DFT results

According to HSE06+D3, ZnAl2GeN4 (I-42m) has a calculated minimum direct band gap of 4.43 eV, a calculated E_g (with SOC) of 4.43 eV, a ρ of 4.86 g/cm^3 and a decomposition energy (negative if stable) of 13 meV per atom.
At the r2SCAN+rVV10 level, Rb2HfSe3 (C2/c) shows a calculated minimum direct band gap of 1.89 eV.